DFT results

formula & system & functional & result \\
\hline
ZnO in the flat-layer P6_3/mmc-type hexagonal structure (planarity imposed), with Na on 4.17% and Al on 4.17% of cation sites & stress-free, one quasi-random Zn44Na2Al2O48 cell & r²SCAN+rVV10 & mean atomic charge of Zn from Bader analysis 1.31 e; mean atomic charge of Na from Bader analysis 0.85 e; mean atomic charge of Al from Bader analysis 2.58 e; mean atomic charge of O from Bader analysis -1.34 e \\
layered hexagonal (held flat) Zn0.67Mg0.33O with Be on 4.17% of the cation sites & stress-free, one quasi-random Zn30Mg16Be2O48 cell & r²SCAN+rVV10 & mean atomic charge of Zn from Bader analysis 1.30 e; mean atomic charge of Mg from Bader analysis 1.74 e; mean atomic charge of Be from Bader analysis 1.77 e; mean atomic charge of O from Bader analysis -1.47 e \\
scandium-doped wurtzite ZnO (8.33% of the cation sites) with 4.17% compensating cation vacancies & stress-free, one quasi-random Zn42Sc4O48 cell & r²SCAN+rVV10 & mean atomic charge of Zn from Bader analysis 1.29 e; mean atomic charge of Sc from Bader analysis 2.04 e; mean atomic charge of O from Bader analysis -1.30 e \\